Calculated properties

With DFT-r2SCAN, we obtain for a (10-13)-oriented surface of Li2CeN2 [P-3m1] a surface energy of 0.91 J/m².

Calculations on ordered Mg0.5Cd0.5Ag [Fm-3m] with linear response in r2SCAN yield an electron-phonon coupling λ in r2SCAN, with any correction for spin-orbit coupling of 0.29.

Calculations on KCu4As2 [R-3m] with Meep, on r2SCAN+rVV10 yield a wire-grid extinction ratio at 248 nm of 27.2 dB and a wire-grid transmittance at 248 nm of 44 %.

Calculations on ordered InSb0.125As0.875 [F-43m] with DFT-r2SCAN (remark: without scattering by electrons) yield a lattice thermal conductivity along a at 300 K by the Boltzmann equation in r2SCAN of 16.43 W/(m K), a lattice thermal conductivity along b at 300 K by the Boltzmann equation in r2SCAN of 16.43 W/(m K), a lattice thermal conductivity along c at 300 K by the Boltzmann equation in r2SCAN of 16.43 W/(m K), a mean lattice thermal conductivity with one isotope of each element at 300 K by the Boltzmann equation in r2SCAN of 16.47 W/(m K) and a lattice thermal conductivity in its best direction at 300 K by the Boltzmann equation in r2SCAN of 16.43 W/(m K).